According to PBE, CdZn5O6 (Pmm2, no. 25) has a calculated widest gap in the density of states around EF of 0.356 eV and a calculated HOMO-LUMO gap of 0.356 eV.
According to r2SCAN, a neutral N-on-Al antisite (site 1 of 2) in InGa3Al2N6 (Cm) (36-atom cell) has a calculated widest gap in the density of states around EF of 1.193 eV and a calculated HOMO-LUMO gap of 1.193 eV.
At the PBE0@PBE level, ordered Sn0.25Si0.75O2 (C2, no. 5) shows a calculated widest gap in the density of states around EF of 6.205 eV and a calculated HOMO-LUMO gap of 6.205 eV.
According to HSE06, GeSi5N8 (Pm) has a calculated widest gap in the density of states around EF of 5.631 eV and a calculated HOMO-LUMO gap of 5.631 eV.
According to r²SCAN+rVV10, H12CrN4Cl2I (C2/m, no. 12) has a calculated widest gap in the density of states around EF of 2.946 eV and a calculated HOMO-LUMO gap of 2.946 eV.
According to HSE06@PBE, a neutral Ge-on-Hf antisite in HfGeO4 (Cmmm) (24-atom cell) has a calculated widest gap in the density of states around EF of 3.041 eV and a calculated HOMO-LUMO gap of 3.041 eV.
At the PBE level, a neutral vacant Hg site in ordered Mg0.25Hg0.25Zn0.5S (P3m1, no. 156) (32-atom supercell) (remark: doubtful) shows a calculated widest gap in the density of states around EF of 1.396 eV.
At the HSE06+D3(BJ) level, Li4NH (C2/c, no. 15) shows a calculated widest gap in the density of states around EF of 3.037 eV and a calculated HOMO-LUMO gap of 3.037 eV.
According to PBE0, a neutral Ti-on-Zr antisite in HfZr2TiO8 (Cmmm) (24-atom cell) has a calculated widest gap in the density of states around EF of 4.851 eV and a calculated HOMO-LUMO gap of 4.851 eV.
At the PBEsol level, a neutral Al-on-In antisite defect in ordered In0.5Al0.5P0.5Sb0.5 (Pmm2, no. 25) (32-atom supercell) shows a calculated widest gap in the density of states around EF of 0.267 eV and a calculated HOMO-LUMO gap of 0.267 eV.
At the PBEsol level, SnGe2SeTe2 (P3m1, no. 156) shows a calculated widest gap in the density of states around EF of 0.378 eV and a calculated HOMO-LUMO gap of 0.378 eV.
According to PBE, a Zn-on-Al substitution in YAlO3 (R-3c, no. 167) (1 in every 8 substituted) has a calculated widest gap in the density of states around EF of 5.028 eV and a calculated HOMO-LUMO gap of 0.000 eV.
According to r²SCAN+rVV10, LiBSiO4 (I-4) has a calculated widest gap in the density of states around EF of 7.312 eV and a calculated HOMO-LUMO gap of 7.312 eV.
According to rev-vdW-DF2, a neutral W-on-Se antisite (site 3 of 3) in W2Se3Te (P3m1) (24-atom cell) has a calculated widest gap in the density of states around EF of 0.487 eV and a calculated HOMO-LUMO gap of 0.000 eV.
According to PBEsol, In2Ga3Al3N8 (Pm) has a calculated widest gap in the density of states around EF of 1.112 eV and a calculated HOMO-LUMO gap of 1.112 eV.
At the LDA level, a neutral Mg-on-Zn antisite defect in ordered Mg0.25Cd0.5Zn0.25Te (I-4, no. 82) (32-atom supercell) shows a calculated widest gap in the density of states around EF of 0.958 eV and a calculated HOMO-LUMO gap of 0.958 eV.
According to HSE06, P substituting for Se in Sn3S4Se2 (P-3m1) (1 in 8) has a calculated widest gap in the density of states around EF of 0.670 eV, a calculated HOMO-LUMO gap of 0.000 eV, a total magnetic moment per cell of 1 μ_B and a maximum spin magnetic moment on a single atom of 0.230 μ_B.
According to B3LYP, Pb2HfTiO6 (I4mm) has a calculated widest gap in the density of states around EF of 3.962 eV and a calculated HOMO-LUMO gap of 3.962 eV.
According to r2SCAN, a neutral vacant Cd site (site 3 of 6) in Cd6SSe4Te (P3m1, no. 156) (36-atom supercell) has a calculated widest gap in the density of states around EF of 0.776 eV and a calculated HOMO-LUMO gap of 0.000 eV.
According to revPBE, the neutral O self-interstitial in sanmartinite (ZnWO4) (24-atom supercell) has a calculated widest gap in the density of states around EF of 2.389 eV and a calculated HOMO-LUMO gap of 2.389 eV.
At the HSEsol level, a C-on-N substitution (site 1 of 2) in phenacite-type Ge3N4 (1 in every 16 substituted) shows a calculated widest gap in the density of states around EF of 1.946 eV, a calculated HOMO-LUMO gap of 1.946 eV, a total magnetic moment per cell of 1 μ_B and a maximum spin magnetic moment on a single atom of 0.415 μ_B.
Experiment gives BaTiO3 (tetragonal perovskite) a band gap of 3.2 eV (approximate value). At the PBE0 level, hexagonal BaTiO3 (P63/mmc, no. 194) shows a calculated widest gap in the density of states around EF of 3.935 eV and a calculated HOMO-LUMO gap of 3.935 eV.
According to PBEsol, Ga substituting for Zn (site 1 of 2) in CdZn2Se3 (P63mc) (1 in 12) has a calculated widest gap in the density of states around EF of 0.477 eV and a calculated HOMO-LUMO gap of 0.000 eV.
Measurements on undoped CuYO2 (phase not stated) find an optical gap of 3.5 eV. At the PBEsol level, a Cd-on-Cu substitution in 3R-CuYO2 (x_Cd = 25%) shows a calculated widest gap in the density of states around EF of 1.410 eV and a calculated HOMO-LUMO gap of 0.095 eV.